Computed values

We ran LDA on alpha-Ga4GeO8 (space group C2/m) (remark: doubtful: it includes the strain energy of another functional's geometry) and found that its formation energy is -2.10 eV per atom. We ran r2SCAN+rVV10 on BaPbBiTaO6 (space group Cm) and found that its volume is 15.4 Å³ per atom.